With Boltzmann equation in PET-MAD, on a structure that the potential relaxed and DFT didn't, we obtain for Li4ZrW4N8 (P-31m) (temperature: 300) a MLIP-BTE ratio of four-phonon to total scattering for heat-conducting modes at room temperature of 8.2 %, a phonon mean free path at 50% cumulative lattice thermal conductivity at room temperature (BTE, machine-learning potential) of 81.1 nm, a BTE-calculated a-axis lattice thermal conductivity κ_L at room temperature using a machine learning potential (MLP) of 35.90 W/(m·K), a BTE-calculated LTC along the b axis at room temperature using a machine-learning force field (MLFF) of 35.90 W/(m·K) and a lattice contribution to the c-axis thermal conductivity at room temperature from Boltzmann transport theory with a machine learning potential (MLP) of 6.48 W/(m·K).

With Boltzmann equation in PET-MAD, on a structure that the potential relaxed and DFT didn't, we obtain for Mg2SeS (Fd-3m) (temperature: 300) a MLIP-BTE ratio of four-phonon to total scattering for heat-conducting modes at room temperature of 6.6 %, a phonon mean free path at 50% cumulative lattice thermal conductivity at room temperature (BTE, machine-learning potential) of 56.4 nm, a BTE-calculated a-axis lattice thermal conductivity κ_L at room temperature using a machine learning potential (MLP) of 5.58 W/(m·K), a BTE-calculated LTC along the b axis at room temperature using a machine-learning force field (MLFF) of 5.58 W/(m·K) and a lattice contribution to the c-axis thermal conductivity at room temperature from Boltzmann transport theory with a machine learning potential (MLP) of 5.58 W/(m·K).

Calculations on In₄KS₈Tl₃ (R-3m) (temperature: 300) with Boltzmann equation in PET-MAD, on a structure that the potential relaxed and DFT didn't yield a MLIP-BTE ratio of four-phonon to total scattering for heat-conducting modes at room temperature of 11.4 %, a phonon mean free path at 50% cumulative lattice thermal conductivity at room temperature (BTE, machine-learning potential) of 3.7 nm, a BTE-calculated a-axis lattice thermal conductivity κ_L at room temperature using a machine learning potential (MLP) of 1.11 W/(m·K), a BTE-calculated LTC along the b axis at room temperature using a machine-learning force field (MLFF) of 1.11 W/(m·K) and a lattice contribution to the c-axis thermal conductivity at room temperature from Boltzmann transport theory with a machine learning potential (MLP) of 0.87 W/(m·K).

With Boltzmann equation in PET-MAD, on a structure that the potential relaxed and DFT didn't, we obtain for Ac₃Al₄LaO₁₂ (Im-3m) (temperature: 300, grain: 20) a MLIP-BTE ratio of four-phonon to total scattering for heat-conducting modes at room temperature of 5.0 %, a phonon mean free path at 50% cumulative lattice thermal conductivity at room temperature (BTE, machine-learning potential) of 40.6 nm, a BTE-calculated a-axis lattice thermal conductivity κ_L at room temperature using a machine learning potential (MLP) of 12.87 W/(m·K), a BTE-calculated LTC along the b axis at room temperature using a machine-learning force field (MLFF) of 12.87 W/(m·K), a lattice contribution to the c-axis thermal conductivity at room temperature from Boltzmann transport theory with a machine learning potential (MLP) of 12.87 W/(m·K) and an orientationally averaged lattice thermal conductivity κ_lat with grain-boundary scattering (d = 20 nm, T = 300 K, ML potential, BTE) of 6.15 W/(m·K).

With Boltzmann equation in PET-OMat, on a structure that the potential relaxed and DFT didn't, we obtain for Na₂NiO₄Pb (C2/m) (temperature: 300) a MLIP-BTE ratio of four-phonon to total scattering for heat-conducting modes at room temperature of 3.1 %, a phonon mean free path at 50% cumulative lattice thermal conductivity at room temperature (BTE, machine-learning potential) of 34.4 nm, a BTE-calculated a-axis lattice thermal conductivity κ_L at room temperature using a machine learning potential (MLP) of 3.36 W/(m·K), a BTE-calculated LTC along the b axis at room temperature using a machine-learning force field (MLFF) of 3.39 W/(m·K) and a lattice contribution to the c-axis thermal conductivity at room temperature from Boltzmann transport theory with a machine learning potential (MLP) of 3.14 W/(m·K).

With Boltzmann equation in PET-MAD, on a structure that the potential relaxed and DFT didn't, we obtain for Al₄FeOs (P2/m) (temperature: 300) a MLIP-BTE ratio of four-phonon to total scattering for heat-conducting modes at room temperature of 3.0 %, a phonon mean free path at 50% cumulative lattice thermal conductivity at room temperature (BTE, machine-learning potential) of 59.9 nm, a BTE-calculated a-axis lattice thermal conductivity κ_L at room temperature using a machine learning potential (MLP) of 8.54 W/(m·K), a BTE-calculated LTC along the b axis at room temperature using a machine-learning force field (MLFF) of 10.60 W/(m·K) and a lattice contribution to the c-axis thermal conductivity at room temperature from Boltzmann transport theory with a machine learning potential (MLP) of 7.41 W/(m·K).

With Boltzmann equation in PET-MAD, on a structure that the potential relaxed and DFT didn't, we obtain for Au₂₁Pt₄Sb₄Sc₂₅Sn₂₁ (R3m) (temperature: 300) a MLIP-BTE ratio of four-phonon to total scattering for heat-conducting modes at room temperature of 4.3 %, a phonon mean free path at 50% cumulative lattice thermal conductivity at room temperature (BTE, machine-learning potential) of 240.8 nm, a BTE-calculated a-axis lattice thermal conductivity κ_L at room temperature using a machine learning potential (MLP) of 7.43 W/(m·K), a BTE-calculated LTC along the b axis at room temperature using a machine-learning force field (MLFF) of 7.43 W/(m·K) and a lattice contribution to the c-axis thermal conductivity at room temperature from Boltzmann transport theory with a machine learning potential (MLP) of 8.92 W/(m·K).

Calculations on Mg₄O₅V (R-3m) (temperature: 300) with Boltzmann equation in PET-OMat, on a structure that the potential relaxed and DFT didn't yield a MLIP-BTE ratio of four-phonon to total scattering for heat-conducting modes at room temperature of 11.0 %, a phonon mean free path at 50% cumulative lattice thermal conductivity at room temperature (BTE, machine-learning potential) of 14.3 nm, a BTE-calculated a-axis lattice thermal conductivity κ_L at room temperature using a machine learning potential (MLP) of 20.42 W/(m·K), a BTE-calculated LTC along the b axis at room temperature using a machine-learning force field (MLFF) of 20.42 W/(m·K) and a lattice contribution to the c-axis thermal conductivity at room temperature from Boltzmann transport theory with a machine learning potential (MLP) of 14.21 W/(m·K).